Calculated properties

Crystal  Space group  Theory  Result
AgCo2O4  P2/c  HSE06 hybrid DFT  computed minimum vertical gap between the valence and conduction bands 2.24 eV; density ρ 5.76 g/cm3
InS4Ti2  Fd-3m, no. 227  r2SCAN meta-GGA  average volume per atom 21 Å^3/atom